| Crystal | Symmetry | System | Functional | Remark | Substitution energy [eV] |
|---|---|---|---|---|---|
| CrAuSe4 | No. 10 | Cr-site Ta, substituted fraction x = 1/4 | WC | doubtful: it includes the strain energy of another functional's geometry | -0.01 |
| Pd5InGe | No. 123 | Pd-site Zn (12-fold site), substituted fraction x = 1/20 | r2SCAN+D3(BJ)-ATM+SOC | - | -0.13 |